| formula | space group | functional | lattice parameter a [Å] | lattice parameter c [Å] | D_calc [g cm⁻³] | average distance from each atom to its closest neighbor [Å] | average distance from O to the nearest atom [Å] |
|---|---|---|---|---|---|---|---|
| CsAlC2O6 | R-3, #148 | HSE06 | 4.731 | 20.45 | 3.519 | 1.518 | 1.278 |